{"compound": "freestanding (001)-oriented tetragonal Hf0.5Zr0.5O2 (P42/nmc) thin film with a thickness of 6 cation layers", "system": "indexed on a 3.6 × 3.6 × 5.2 Å cell, Hf and Zr in alternate planes, with 2 HCl taken up on each face per 26 Å² cell", "method": "LDA on r2SCAN+rVV10 geometries", "remark": "not checked against measurements; the bare film is only metastable", "energy change from the bare film (per HCl taken up, negative if favorable) [eV]": -1.752}
{"compound": "a free-standing (100) film of 6 cation layers cut from antipolar orthorhombic (Pbca) HfO2", "system": "indexed on a 10.0 × 5.2 × 5.0 Å cell, with 1 NH3 taken up on each face per 26 Å² cell", "method": "r2SCAN on r2SCAN+rVV10 geometries", "remark": "not checked against measurements; the bare film is only metastable", "energy change from the bare film (per NH3 taken up, negative if favorable) [eV]": -1.592}
{"compound": "a free-standing (011) film of 8 cation layers cut from polar orthorhombic (Pca21) ZrO2", "system": "polar axis c, with 1 × (O replaced by N on the positive face and H⁺ added on the negative face) per 38 Å² cell", "method": "HSE06 on r2SCAN+rVV10 geometries", "remark": "not checked against measurements; the bare film is only metastable", "energy change from the bare film (per pair of charges put on the faces, taking up NH3 and giving off H2O, negative if favorable) [eV]": 0.518}